formula  space group  system  theory  result
Sb4As2TeS3  Cm  +1.6% axial strain in the [010] direction  rev-vdW-DF2  strain energy 1.180 meV/atom; longitudinal stress in uniaxial tension (+) or compression (−) 0.928 GPa
orthorhombic tridymite (silica)  C222_1  applied [001]–[100] shear of +5.4%  DFT-PBEsol  strain energy 3.123 meV/atom; σ_shear 1.214 GPa
MgCdHg2Se4  P3m1  under biaxial strain of -2% in the (0001) plane  DFT-PBEsol  strain energy 5.886 meV/atom; ⟨σ_∥⟩ (tension positive) -1.620 GPa
PbCdSe2  P6_3mc  -4.5% axial strain in the [11-20] direction  PET-OMAD-S (machine-learned potential)  strain energy 5.920 meV/atom; longitudinal stress in uniaxial tension (+) or compression (−) -1.467 GPa